At the r²SCAN level, In3GaP2As2 (space group Cm) (-0.5% uniaxial strain along [010]) shows a unit-cell edge length a of 13.81 Å, a length of lattice vector b of 4.144 Å, a c lattice constant of 7.244 Å, a density ρ of 5.087 g/cm³, a ⟨dNN⟩ of 2.484 Å and a shortest In–neighbor distance in the first coordination shell of 2.547 Å.

According to PBE, MgGeN2 (space group P3m1) (-0.8% uniaxial strain along [0001]) has a unit-cell edge length a of 3.250 Å, a c lattice constant of 5.374 Å, a density ρ of 4.221 g/cm³, a ⟨dNN⟩ of 1.897 Å and a strain averaged over the two transverse directions of 0.156 %. When unstrained MgGeN2 (Pna21) is measured, the density is 4.41 g/cm³ (X-ray density, X-ray powder diffraction).